Computed values

Task: estimate the GFN1-xTB (tight binding) result for zinc-blende germanium carbide [F-43m].
Answer: effective mass of electrons 0.36 m_e

Task: estimate the optB88-vdW result for Fe2CoPt [P-6m2].
Answer: volume 13 Å³ per atom

Task: estimate the DFT-r2SCAN result for Sc2CoNiZn2 [Pmma] (1 + 1 superlattice).
Answer: volume 15 Å³ per atom

Task: estimate the DFT-r2SCAN result for Ca2SiGeO6 [R-3m] (2 + 2 superlattice).
Answer: volume 10 Å³ per atom

Q: What does DFT-PBEsol give for Er2SbSe [R-3m]?
A: The magnetic moment per atom is 1.2 μB/atom.

Task: estimate the DFT-r2SCAN result for C11b Cr2Al [I4/mmm].
Answer: c44 108.2 GPa, isotropic Poisson ratio (VRH) 0.259, longitudinal wave velocity of the polycrystalline aggregate 7.757 km s⁻¹, transverse wave speed cT in a polycrystalline solid 4.423 km s⁻¹ and elastic-constant Debye temperature TD 633.2 K

Task: estimate the r2SCAN+rVV10+SOC result for a 2D sheet of chromium sulfide chloride.
Answer: maximum site-projected spin moment 3.085 μB and magnitude of the largest atomic orbital magnetic moment 0.015 μB

Q: What does DFT-HSE06 give for BaCa2Zn2CdIn [R3m] (1 + 1 superlattice)?
A: The calculated energy gap is 0.0 eV.

Q: What does DFT-PBEsol give for Eu2Ir3Pt [R-3m]?
A: The density of states N(E) averaged over approximately EF ± 0.4 eV is 2.498 states/eV per atom, the spin polarisation in the vicinity of the Fermi level is 77.77 % and the maximum site-projected spin moment is 6.420 μB.

Task: estimate the DFT (LDA) result for ordered Ba0.5Sr0.5C2 [Cm] (1 + 1 superlattice).
Answer: calculated energy gap 1.9 eV

Q: What does DFT-r2SCAN give for NiIrGe2 [P2_1/c] (2 + 2 superlattice)?
A: The E_f is -0.3 eV atom⁻¹.

Task: estimate the PET-OMAD-S (machine-learned potential) result for MgAlGaSe4 [P222] (1 + 1 superlattice).
Answer: elastic-constant Debye temperature TD 251.8 K

Q: What does DFT-PBEsol give for NdGa2Sb [P4/mmm]?
A: The E_f is -0.6 eV atom⁻¹.

Task: estimate the DFT-r2SCAN result for AgAuIn2 [P2_1/c] (2 + 2 superlattice).
Answer: density of states N(E) averaged over approximately EF ± 0.4 eV 0.311 states/eV per atom

Q: What does PET-OMat-S (machine-learned potential) give for V2Cr2GaSnC2 [P-3m1] (2 + 2 superlattice)?
A: The c44 is 75.55 GPa, the isotropic Poisson ratio (VRH) is 0.261, the longitudinal wave velocity of the polycrystalline aggregate is 5.988 km s⁻¹, the transverse wave speed cT in a polycrystalline solid is 3.406 km s⁻¹ and the elastic-constant Debye temperature TD is 486.2 K.

Q: What does AM05 give for VCr2 [Fd-3m]?
A: The R(589 nm) is 67.37 %, the 589 nm refractive index is 4.494, the extinction coefficient at 589 nm is 4.991, the 193 nm refractive index is 1.135 and the extinction coefficient at 193 nm is 2.455.

Task: estimate the PET-OMat-S (machine-learned potential) result for Y2Ni2Au [Cmmm].
Answer: K0 90 GPa

Task: estimate the DFT-PBEsol result for V2MnAl [P42/mmc].
Answer: E_f -0.2 eV atom⁻¹

Task: estimate the SevenNet-0 (machine-learned potential) result for Ti2Fe2Ni2GaAl [P-4m2].
Answer: c44 18.98 GPa, Γ-point frequency of the computational cell's topmost phonon branch 303.8 cm⁻¹, isotropic Poisson ratio (VRH) 0.447, longitudinal wave velocity of the polycrystalline aggregate 5.492 km s⁻¹, transverse wave speed cT in a polycrystalline solid 1.704 km s⁻¹ and elastic-constant Debye temperature TD 248.7 K

Q: What does SevenNet-0 (machine-learned potential) give for CaIrPtGe2 [P4/nmm]?
A: The K0 is 116 GPa.

Q: What does r2SCAN+D3(BJ) give for TiBr2I2 [Cmmm]?
A: The volume is 32 Å³ per atom.

Q: What does DFT-r2SCAN give for Ga2VPO8 [P-4] (1 + 1 superlattice) (remark: doubtful)?
A: The harmonic mean of the directional hole effective masses is 8.641 m_e.

Task: estimate the DFT-PBEsol result for Cs2PdBiSb [C2/m] (2 + 2 superlattice).
Answer: E_f -0.5 eV atom⁻¹

Q: What does DFT (LDA) give for cadmium telluride [P6_3/mmc]?
A: The density of states N(E) averaged over approximately EF ± 0.4 eV is 0.281 states/eV per atom.

Task: estimate the SevenNet-l3i5 (machine-learned potential) result for CoSiGe [P4/nbm] (2 + 2 superlattice).
Answer: E_f -0.3 eV atom⁻¹

Q: What does DFT-r2SCAN give for MnFeNi4Ga2 [P4/mmm]?
A: The density of states N(E) averaged over approximately EF ± 0.4 eV is 0.487 states/eV per atom, the spin polarisation in the vicinity of the Fermi level is -31.53 % and the maximum site-projected spin moment is 3.734 μB.

Q: What does rigid-ion Morse (force field) give for zinc metasilicate [R3c]?
A: The G_VRH is 74.98 GPa, the Hill Young's modulus EH is 198.8 GPa, the c11 is 406.6 GPa, the c12 is 166.8 GPa, the c13 is 73.42 GPa and the c33 is 309.4 GPa.

Q: What does PET-MAD-S 1.6 (machine-learned potential) give for ordered Al0.5Ga0.5N [P3m1] (3 + 3 superlattice)?
A: The elastic-constant Debye temperature TD is 740.3 K.

Q: What does DFT-PBEsol give for Ba2CuZn4Ge3 [P-4m2]?
A: The volume is 21 Å³ per atom.

Q: What does DFT-r2SCAN give for ZrSnO4 [P-42_1m] (2 + 2 superlattice)?
A: The volume is 13 Å³ per atom.

Q: What does DFT-PBEsol give for Lu2TaNbO8 [C2] (1 + 1 superlattice)?
A: The transverse wave speed cT in a polycrystalline solid is 2.879 km s⁻¹ and the elastic-constant Debye temperature TD is 422.3 K.

Task: estimate the DFT-PBEsol result for CoInSn [P4/nbm] (2 + 2 superlattice).
Answer: K0 89 GPa